Simulation summary

Formula  Space group  System  measured  Functional  Remark  Calculated band-gap energy [eV]
Ga4BAs5  R3m, #160  +1% uniaxial strain along [11-20]  -  HSE  -  0.57
6R-lead iodide  -  -  PbI2 (hexagonal, P-3m1): band gap = 2.3 eV (300 K, direct)  HSE  -  2.96
BiTeO  I4/mmm  on the lattice of BiSeO  -  HSE  doubtful  0.24
orthorhombic beryllium silicon nitride  Pna21, #33  at 2.5 GPa  -  r2SCAN+D3(BJ)-ATM  -  5.79
Mg2Cd3Se5  I-4m2  -  -  HSE12  -  2.56
C2HgN2Te2  P21/c  -  -  MN12-SX  -  2.55
BaY2Se3  P-3m1, #164  on the lattice of BaLa2Se3  -  HSE  -  0.00
Zn2HgAsI3  Pm, #6  -  -  GLLB-SC  -  1.38
ZrSn2N4  R3m  -  -  DFT-LDA  -  1.26
Pb2CrO4  I4/mmm, #139  -  -  HISS  -  0.00
LaNiSb  F-43m, #216  on the lattice of LuNiSb  -  DFT-LDA  -  0.43
V2Fe3Al  P4/mmm, #123  -  -  r²SCAN  -  0.00
ordered In0.5Al0.5Se  Cm, #8  -  -  rSCAN  -  1.12
LaAuZn2Ga  Imm2, #44  -  -  HSE  -  0.00
SnPbS4  P21/c, #14  -  -  DFT-LDA  doubtful: the gap is so narrow that the bands may be crossed or inverted  0.14
LuScCS  R3m, #160  -  -  GGA-PBEsol  -  0.00